| Crystal | Symmetry | System | Method | Remark | ν_harm [cm⁻¹] |
|---|---|---|---|---|---|
| monoclinic zirconium dioxide | P2_1/c | N_O–Ga_Zr pair, charge +4, at a 3-fold site of O, C1 symmetry, local vibrational mode: the highest of 3, mainly a stretch of O-N | PBEsol at r²SCAN's lattice | its lab check passed, but had no case like this; the structure may be metastable in r2SCAN | 1420 |
| cuprite (copper(I) oxide) | - | Zn_Cu–N_O pair, charge 0, C3v symmetry, local vibrational mode: the 2nd highest of 2, 2-fold degenerate | RPBE at r²SCAN's lattice | its lab check passed, but had no case like this | 699 |